Calculated properties

NbW4Mo(010) slab [Amm2, No. 38], 4.7 Å film; hybrid DFT (HSE06); work function Φ: 3.9 eV
TiVMo2N4(11-20) slab [P-6m2, No. 187], 7.0 Å film; HSE12; work function Φ: 4.0 eV
Ta2Al3, (100)-oriented slab, about 9 Å thick, with Ge for the outermost Al; hybrid DFT (HSE06); work function Φ: 4.1 eV
RhSn2(101) slab [I4/mcm, No. 140], 10.6 Å film; r²SCAN+SOC; work function Φ: 4.4 eV
Pd2CuSn4 [R-3m], (10-11) surface, 7.4 Å film; DFT (r2SCAN); work function Φ: 4.4 eV
Sc2AuAl3(10-10) slab [P63/mmc, No. 194], 9.3 Å film; DFT (PBEsol); work function Φ: 3.6 eV
ScFeAl2(110) slab [P4/mmm, No. 123], 8.3 Å film; DFT (PBEsol); work function Φ: 3.9 eV
Pt3Cu4(100) slab [C2/m, No. 12], 15.6 Å film; MGGAC; work function Φ: 4.9 eV
Nb2W, (001)-oriented slab, about 10 Å thick, with Si for the outermost Nb; optPBE-vdW; work function Φ: 4.7 eV
Au3Sb2, (0001)-oriented slab, about 8 Å thick, with Cu for the outermost Au; DFT (PBEsol); work function Φ: 4.0 eV
CoAl3 [P42/mnm], (100) surface, 12.4 Å film; hybrid DFT (HSE06); work function Φ: 4.3 eV
V4WRu, (110) film, about 8 Å thick, with Fe for the outermost Ru; DFT (PBEsol); work function Φ: 4.7 eV